First-principles data

Task: estimate the DFT (PBEsol) result for a Zr$_\text{Ta}$ center in CrB-type tantalum monoboride (substituted fraction x = 1/14).
Answer: DOS near E$_{F}$ (about ±0.4 eV) 0.193 states/eV per atom

Q: What does r2SCAN+SOC give for Pt$_{8}$Te (I4/mmm)?
A: The DOS near E$_{F}$ (about ±0.4 eV) is 0.906 states/eV per atom.

Q: What does HSE06 hybrid DFT give for NbCo2Ni2Ag (Imm2)?
A: The DOS near E$_{F}$ (about ±0.4 eV) is 0.368 states/eV per atom, the spin polarisation of the electronic states near the Fermi level is -5.62 % and the maximum atom-resolved spin moment is 1.976 μ_B.

Task: estimate the HSE06 hybrid DFT result for a neutral Vac$_\text{Mg}$ center (next to 6 Ag and 8 Mg) in Ag$_{3}$Mg$_{4}$ (R$\bar{3}$) (calculated in a cell of 28 atoms).
Answer: DOS near E$_{F}$ (about ±0.4 eV) 0.282 states/eV per atom

Q: What does r2SCAN+SOC give for a neutral He$_\text{i}$ center in Al$_{4}$Ag$_{3}$AuSr$_{2}$ (P$\bar{4}$m2) (calculated in a cell of 30 atoms)?
A: The DOS near E$_{F}$ (about ±0.4 eV) is 0.429 states/eV per atom.

Task: estimate the r2SCAN+SOC result for Sc substituting for W in WO2 (Fm-3m) (1 in 8).
Answer: DOS near E$_{F}$ (about ±0.4 eV) 1.037 states/eV per atom

Q: What does r2SCAN meta-GGA give for Zr6RhAl2 (P-62m)?
A: The DOS near E$_{F}$ (about ±0.4 eV) is 0.965 states/eV per atom.

Q: What does r2SCAN meta-GGA give for GaZnIrFe$_{2}$RuTi$_{2}$ (I2$_{1}$2$_{1}$2$_{1}$)?
A: The DOS near E$_{F}$ (about ±0.4 eV) is 0.598 states/eV per atom, the spin polarisation of the electronic states near the Fermi level is -56.71 % and the maximum atom-resolved spin moment is 2.293 μ_B.